{"compound": "a shorted capacitor of wurtzite Al0.67Sc0.33N (0001) between Mo(110) electrodes", "system": "8 cation planes thick, ordered alloy with zigzag chains of the rarer cation, bcc Mo strained to fit the film, abrupt single-domain model, with Hf in place of all the outermost cations at its top interface, polarized toward the top interface, at the interface that the polarization points toward", "method": "r2SCAN+rVV10", "remark": "not checked against measurements", "distance along the interface normal from the film's last cations to the 1st electrode layer [Å]": 2.59, "electrode rumpling (first atomic layer) [Å]": 0.22, "Bader charge summed over the near half of the electrode, per interface area [e/nm²]": -4.90, "avg. Bader charge, outermost film N [e]": -1.83, "height of the film's outermost N atom relative to its last cation plane [Å]": -0.85}